Simulation summary

YPb3 [Pm-3m, cubic], (111) face; PBE; E_vac − EF: 3.7 eV
LaMg2Pd [Cmcm], (112) surface; r2SCAN+rVV10; E_vac − EF: 3.5 eV
NdPdSb [P63/mmc, hexagonal], (10-12) face; r2SCAN; E_vac − EF: 3.5 eV
Li2PdBi [F-43m, cubic], (110) face; r2SCAN+rVV10; E_vac − EF: 4.1 eV
ThCr2Si2-type BaPd2As2, (102) face; r2SCAN; E_vac − EF: 3.8 eV
white tin (Sn), (100) face; r2SCAN; E_vac − EF: 4.2 eV [experimental value: work function = 4.4 eV ((100) face)]
YZrOs4 [P-3m1, trigonal], (10-10) face; PBE; E_vac − EF: 3.5 eV
SrIr2Ge2 [I4/mmm, tetragonal], (001) face; r2SCAN; E_vac − EF: 1.6 eV
ScHf10N12 [P-31m, trigonal], (2-1-11) face; r2SCAN; E_vac − EF: 3.4 eV
Ca4Al3Si3 [P-3m1, trigonal], (0001) face; r2SCAN; E_vac − EF: 3.0 eV
ScRhSi [Pnma, orthorhombic], (001) face; r2SCAN; E_vac − EF: 3.0 eV
LaRh2As2 [P4/nmm, tetragonal], (100) face; PBE; E_vac − EF: 3.9 eV
SrPdH [Cmcm, orthorhombic], (111) face; r2SCAN; E_vac − EF: 2.8 eV
La3In [Fm-3m], (110) surface; PBE; E_vac − EF: 3.1 eV
B2 RuSi, (211) face; r2SCAN+rVV10; E_vac − EF: 4.7 eV
Hf2ReOs [Fm-3m], (311) surface; r2SCAN; E_vac − EF: 3.7 eV
NiCu2Zn [P4/mmm, tetragonal], (111) face, NSP calculation; PBE; E_vac − EF: 4.8 eV
Ba2Pt2Cd [Immm, orthorhombic], (001) face; PBE; E_vac − EF: 2.0 eV
Pt5InP [P4/mmm, tetragonal], (111) face; r2SCAN; E_vac − EF: 5.0 eV
epsilon-Ag3Sn [Pmmn], (001) surface; r2SCAN; E_vac − EF: 4.3 eV
BaLa5Sb3 [I4/mmm, tetragonal], (001) face; PBE; E_vac − EF: 1.8 eV
CsZr2Ga2Te2 [I4/mmm, tetragonal], (001) face; r2SCAN+rVV10; E_vac − EF: 2.0 eV
PrNiSi [I41md, tetragonal], (110) face, NSP calculation; r2SCAN; E_vac − EF: 3.5 eV
YPdTe [F-43m, cubic], (110) face; r2SCAN+rVV10; E_vac − EF: 3.8 eV
CaAu2 [Imma], (010) surface; r2SCAN+rVV10; E_vac − EF: 2.6 eV
SrNi2As2 [I4/mmm, tetragonal], (001) face, NSP calculation; r2SCAN; E_vac − EF: 1.9 eV
LaCuBC [P4/nmm, tetragonal], (001) face; r2SCAN; E_vac − EF: 2.8 eV
NbPt2 [Immm, orthorhombic], (013) face; PBE; E_vac − EF: 4.8 eV
Pa [I4/mmm], (310) surface; r2SCAN; E_vac − EF: 3.4 eV
ThGa2 [P4/nmm, tetragonal], (111) face; PBE; E_vac − EF: 3.7 eV
LaIrAl [P4/nmm, tetragonal], (001) face; r2SCAN; E_vac − EF: 2.3 eV
YNiBC [P4/nmm, tetragonal], (001) face, NSP calculation; r2SCAN; E_vac − EF: 2.9 eV